According to PBEsol, ZnGeP2 in P-4m2 (+3% biaxial strain in the (001) plane, other dimensions held) has a lowest zone-center optical phonon frequency (negative if imaginary) of 96.89 cm⁻¹. According to HSE06, AgAs₃O₆ in P2/m has a lowest zone-center optical phonon frequency (negative if imaginary) of -214.9 cm⁻¹. According to MACE-MPA-0 (machine-learned potential), germanium disulphide (GeS₂) in I-42d (+1.2% biaxial strain in the (110) plane) has a lowest zone-center optical phonon frequency (negative if imaginary) of 83.05 cm⁻¹. According to HSE06, CrB in Cmcm (+3.6% shear strain between [100] and [010]) has a lowest zone-center optical phonon frequency (negative if imaginary) of 277.3 cm⁻¹. According to PBEsol, Mo₂Ru₃Al in Cmmm has a lowest zone-center optical phonon frequency (negative if imaginary) of -42.65 cm⁻¹. According to rVV10, Nb2S in P4/nmm (+3% uniaxial strain along [110]) has a lowest zone-center optical phonon frequency (negative if imaginary) of 57.00 cm⁻¹. According to r²SCAN, ordered Rb₂S₀.₅Se₀.₅ in P4/mmm (+0.5% biaxial strain in the (001) plane) has a lowest zone-center optical phonon frequency (negative if imaginary) of 48.80 cm⁻¹, a one-third of the trace of the high-frequency dielectric tensor of 3.041, a n_avg (long-wavelength limit, mean over directions) of 1.744 and a birefringence n_∥ − n_⊥ relative to the optic axis of 0.000. At the r²SCAN level, Ag4Cd in Immm shows a lowest zone-center optical phonon frequency (negative if imaginary) of 52.21 cm⁻¹. According to PBEsol, Y₂AsN in P4/mmm has a lowest zone-center optical phonon frequency (negative if imaginary) of -177.8 cm⁻¹. According to PBEsol, WRuAl2 in I4/mmm has a lowest zone-center optical phonon frequency (negative if imaginary) of 106.5 cm⁻¹. At the PET-OMat-S+D3(BJ) (machine-learned potential) level, BiTeS₂ in C2 shows a lowest zone-center optical phonon frequency (negative if imaginary) of 31.37 cm⁻¹. At the HSE06 level, RbScMnCl₆ in P312 shows a lowest zone-center optical phonon frequency (negative if imaginary) of 54.79 cm⁻¹. At the PBEsol level, LuSbO₄ in I4₁/a (remark: doubtful: two programs disagree under PBEsol) shows a lowest zone-center optical phonon frequency (negative if imaginary) of 40.07 cm⁻¹. According to PBEsol, Sr2CN2F2 in P-3m1 (+0.5% uniaxial strain along [1-100]) has a lowest zone-center optical phonon frequency (negative if imaginary) of 70.29 cm⁻¹. At the r²SCAN level, wurtzite boron monophosphide in P6₃mc (+0.75% biaxial strain in the (11-20) plane) shows a lowest zone-center optical phonon frequency (negative if imaginary) of 224.9 cm⁻¹. At the HSE06 level, Pb₄SnSTe₄ in R-3m (+2% biaxial strain in the (10-10) plane, other dimensions held) shows a lowest zone-center optical phonon frequency (negative if imaginary) of -50.84 cm⁻¹. At the MACE-MPA-0 (machine-learned potential) level, Lu₄SiGe₃O₁₄ in R-3m shows a lowest zone-center optical phonon frequency (negative if imaginary) of -47.09 cm⁻¹. According to PBEsol, Al₂ZrO₅ in Cmcm (+0.5% biaxial strain in the (001) plane) has a lowest zone-center optical phonon frequency (negative if imaginary) of 81.69 cm⁻¹, a one-third of the trace of the high-frequency dielectric tensor of 3.708 and a n_avg (long-wavelength limit, mean over directions) of 1.926. At the PET-OMat-S (machine-learned potential) level, Pt2CuAl2 in P3m1 shows a lowest zone-center optical phonon frequency (negative if imaginary) of 94.65 cm⁻¹. According to PET-OMAD-S (machine-learned potential), MgZr₂Rh in P4mm (+1.5% uniaxial strain along [110], other dimensions held) has a lowest zone-center optical phonon frequency (negative if imaginary) of 118.3 cm⁻¹. At the MACE-MPA-0 (machine-learned potential) level, Ga₂SbS₄ in I4/m shows a lowest zone-center optical phonon frequency (negative if imaginary) of -33.70 cm⁻¹. At the MEAM (force field) level, L10 FePt in P4/mmm (at 3 GPa) shows a lowest zone-center optical phonon frequency (negative if imaginary) of 178.5 cm⁻¹. According to PBEsol, ZrGa₂ in P6/mmm (+3% shear strain between [0001] and [11-20]) has a lowest zone-center optical phonon frequency (negative if imaginary) of 19.09 cm⁻¹. At the r²SCAN level, Ba₃SrHf₄O₁₂ in Amm2 (+3.6% biaxial strain in the (001) plane) (remark: doubtful) shows a lowest zone-center optical phonon frequency (negative if imaginary) of -55.00 cm⁻¹, a one-third of the trace of the high-frequency dielectric tensor of 4.256 and a n_avg (long-wavelength limit, mean over directions) of 2.063.